Calculated properties

Q: What does r2SCAN+rVV10 with HSE06 band edges give for cubic ZnS(110) on a LaSF(001) substrate?
A: The valence-band edge of ZnS above that of LaSF is 0.741 eV and the conduction-band edge of ZnS above that of LaSF is 1.79 eV.

Q: What does r2SCAN+rVV10 with HSE06 band edges give for P4/nmm PbClF(001) on Pm-3m BaSnO3(100)?
A: The valence-band edge of PbClF above that of BaSnO$_{3}$ is -1.56 eV and the conduction-band edge of PbClF above that of BaSnO$_{3}$ is 0.143 eV.

Task: estimate the r2SCAN+rVV10 with HSE06 band edges result for P-3m1 MgBe2N2(10-11) on Fm-3m MgO(100).
Answer: valence-band edge of MgBe$_{2}$N$_{2}$ above that of MgO 2.67 eV and conduction-band edge of MgBe$_{2}$N$_{2}$ above that of MgO 1.41 eV

Q: What does r2SCAN+rVV10 with HSE06 band edges give for CaO(100) on a trigonal SiO$_{2}$(01$\bar{1}$1) substrate?
A: The valence-band edge of CaO above that of SiO$_{2}$ is 2.14 eV and the conduction-band edge of CaO above that of SiO$_{2}$ is -0.412 eV.

Q: What does r2SCAN+rVV10 with HSE06 band edges give for Fm-3m KBr(100) on Pmn21 Cu3PSe4(110)?
A: The valence-band edge of KBr above that of Cu$_{3}$PSe$_{4}$ is -1.52 eV and the conduction-band edge of KBr above that of Cu$_{3}$PSe$_{4}$ is 2.93 eV.

Task: estimate the r2SCAN+rVV10 with HSE06 band edges result for LaOBr(001) on a CaMg$_{2}$N$_{2}$(0001) substrate.
Answer: valence-band edge of LaOBr above that of CaMg$_{2}$N$_{2}$ -4.01 eV and conduction-band edge of LaOBr above that of CaMg$_{2}$N$_{2}$ -2.29 eV

Q: What does r2SCAN+rVV10 with HSE06 band edges give for AlF$_{3}$(10$\bar{1}$1) on an AlPO$_{4}$(0001) substrate, coincidence cell 2?
A: The valence-band edge of AlF$_{3}$ above that of AlPO$_{4}$ is -3.11 eV and the conduction-band edge of AlF$_{3}$ above that of AlPO$_{4}$ is -0.205 eV.

Task: estimate the r2SCAN+rVV10 with HSE06 band edges result for LaYO$_{3}$(110) on a CaMg$_{2}$N$_{2}$(0001) substrate.
Answer: valence-band edge of LaYO$_{3}$ above that of CaMg$_{2}$N$_{2}$ -2.02 eV and conduction-band edge of LaYO$_{3}$ above that of CaMg$_{2}$N$_{2}$ 1.03 eV

Task: estimate the r2SCAN+rVV10 with HSE06 band edges result for BAs(111)A on a BeS(111)B substrate, coincidence cell 2.
Answer: valence-band edge of BAs above that of BeS 2.97 eV and conduction-band edge of BAs above that of BeS 0.642 eV

Task: estimate the r2SCAN+rVV10 with HSE06 band edges result for R-3m Sr3P2O8(01-15) on I-42d CuGaSe2(103).
Answer: valence-band edge of Sr$_{3}$P$_{2}$O$_{8}$ above that of CuGaSe$_{2}$ -3.66 eV and conduction-band edge of Sr$_{3}$P$_{2}$O$_{8}$ above that of CuGaSe$_{2}$ 2.52 eV

Q: What does r2SCAN+rVV10 with HSE06 band edges give for MgS(100) on an orthorhombic CsPbBr$_{3}$(010) substrate?
A: The valence-band edge of MgS above that of CsPbBr$_{3}$ is -0.0519 eV and the conduction-band edge of MgS above that of CsPbBr$_{3}$ is 2.12 eV.

Q: What does r2SCAN+rVV10 with HSE06 band edges give for BeO(10$\bar{1}$0) on a LaCuO$_{2}$(11$\bar{2}$0) substrate, coincidence cell 2?
A: The valence-band edge of BeO above that of LaCuO$_{2}$ is -2.13 eV and the conduction-band edge of BeO above that of LaCuO$_{2}$ is 3.65 eV.